| Crystal | Space group | Case | Method | Remark | ⁶⁷Zn isotropic hyperfine interaction A_iso [MHz] | Axial hyperfine parameter b(⁶⁷Zn) (where A∥ = a + 2b) [MHz] |
|---|---|---|---|---|---|---|
| wurtzite ZnO | P63mc | As on O's site, charge 0, spin 1/2, about Cs symmetry, nucleus: Zn with 3 O at 1.95 to 1.97 Å and 1 As at 2.33 Å, 2.33 Å from the atom with the most spin | PBEsol on HSE06 geometries | the isotropic part lacks core polarization | 3.29 | 3.94 |
| InGaZnO4 | P2/m | Li on Zn's site, Ga and Zn ordered in rows, charge 0, spin 1/2, about C1 symmetry, nucleus: Zn with 4 O at 1.97 to 2.03 Å, 2.03 Å from the atom with the most spin | PBEsol on HSE06 geometries | the isotropic part lacks core polarization | -14.1 | -1.83 |